## rutile TiO2, (110) film at 0% biaxial strain, space group P42/mnm
DD-PBE0 on r²SCAN+rVV10 geometries results
remark: not checked against measurements
calculated band-gap energy: 3.00 eV

## Pca2_1 ZrO2:Sc with 6.25% Sc on the cation sublattice and 1.56% compensating plus 1.56% uncompensated V_O on the O sublattice, fully relaxed, one Zr30Sc2O62 SQS, lowest unconstrained polarization switching pathway found for 32 f.u.
HSE06 on r²SCAN+rVV10 geometries results
calculated band-gap energy (at the transition state): 2.31 eV

## wurtzite ZnO with 2.08% uncompensated vacancies on the oxygen sublattice, relaxed lattice, Zn48O47 simulation cell
r²SCAN+rVV10 results
remark: the same calculation in HSE06 missed its lab check
calculated band-gap energy (counting any defect levels): 1.60 eV

## AlN (wurtzite), La content 8.33% of cation sites, (0001) film, in-plane biaxial strain -1%, a single quasi-random Al44La4N48 configuration, best (lowest) unconstrained path found for reversing P in 48 f.u.
HSE06 on r²SCAN+rVV10 geometries results
calculated band-gap energy (at the transition state): 4.06 eV

## wurtzite AlN with Li on 2.08% of the cation sites and Si on 4.17% of the cation sites, stress-free, one quasi-random Al45Si2LiN48 cell
HSE06 results
remark: this method missed its lab check
calculated band-gap energy (counting any defect levels): 4.79 eV

## C/O co-substituted wurtzite-type Al0.67Sc0.33N with anion fractions x_C = 4.17% and x_O = 4.17%, unstressed, disorder represented by a single Al32Sc16C2N44O2 quasirandom cell
LDA results
remark: the same calculation in HSE06 missed its lab check
calculated band-gap energy (counting any defect levels): 2.33 eV

## P21/c Hf0.5Zr0.5O2 with 6.25% of the cations replaced by Gd, charge-balanced by O vacancies at 1.56% site concentration, in-plane cell vectors of the polar phase's (001) plane scaled by -3% biaxial strain, own orientation of lowest energy, one special quasi-random Hf15Zr15Gd2O63 cell
HSE06 on r²SCAN+rVV10 geometries results
remark: not checked against measurements; 4f levels left out
calculated band-gap energy (counting any defect levels): 5.27 eV

## Hf0.5Zr0.5O2 in the tetragonal P42/nmc phase with 3.12% lanthanum and 3.12% tantalum substitution on the cation sublattice, unstressed, disorder represented by a single Hf15Zr15LaTaO64 quasirandom cell
PBEsol results
remark: not checked against measurements
calculated band-gap energy (counting any defect levels): 3.92 eV

## polar orthorhombic (Pca21) HfO2 with Ca on 3.12% of the cation sites and compensating vacancies on 1.56% of the O sites, (001) film at +2% biaxial strain, one quasi-random Hf31CaO63 cell, uniform polarization reversal through the tetragonal structure
HSE06 on r²SCAN+rVV10 geometries results
remark: the tetragonal structure is no minimum here, so the path may pass by others
calculated band-gap energy (at the transition state): 5.56 eV

## t-HfO2 (P42/nmc), epitaxially strained to the (011) plane of the polar phase at -3% biaxial strain, in its own lowest-energy orientation
HSE06 on r²SCAN+rVV10 geometries results
remark: not checked against measurements; the tetragonal cell is distorted, and is tetragonal only on average
calculated band-gap energy: 6.33 eV

## wurtzite AlN with Mg on 8.33% of the cation sites and Zr on 8.33% of the cation sites, (0001) film at -1% biaxial strain, one quasi-random Al40Mg4Zr4N48 cell
PBEsol results
remark: the same calculation in HSE06 missed its lab check
calculated band-gap energy (counting any defect levels): 2.56 eV

## P21/c monoclinic phase of ZrO2 with Sr dopants on 3.12% of cation sites and Ta co-dopants on 6.25%, unstressed, disorder represented by a single Zr29Ta2SrO64 quasirandom cell
r2SCAN results
remark: not checked against measurements
calculated band-gap energy (counting any defect levels): 4.03 eV